First-principles data

Ga4Al2N5P (R3), O substituting for N (site 3 of 3), 1 in 10; MACE-MPA-0 (machine-learned potential); substitution energy E_sub: -2.3 eV
(100)-oriented Ni7In3 surface (C2/m), 19.5 Å film; HSE06 hybrid DFT; calculated energy band gap: 0.0 eV
(11-20)-oriented RbAuTe surface (P6_3/mmc), 9.4 Å film; rSCAN (remark: doubtful: it includes the strain energy of another functional's geometry); surface energy per unit area: 0.2 J m⁻²
ScBr2I (C2/m); optPBE-vdW; orientationally averaged effective hole mass (harmonic average): 0.809 m_0
(100)-oriented Sr2Ca2SbBiO surface (I4mm), 9.5 Å film; vdW-DF3-opt2; electron affinity (EA): 2.9 eV
Ba2VPO7 (Cm), point defect v_{O}^× (site 2 of 5), 33-atom cell; DD-RSH-CAM; calculated maximum gap around the Fermi energy: 6.127 eV; calculated energy gap between occupied and unoccupied states: 6.127 eV
(001)-oriented NaErCl4 surface (P2/c), 10.2 Å film; PBEsol+SOC; surface energy per unit area: 0.3 J m⁻²
FeTa2O6 (C2/m), (010) surface, 5.6 Å film; r2SCAN meta-GGA; net magnetization: 0.4 Bohr magnetons per atom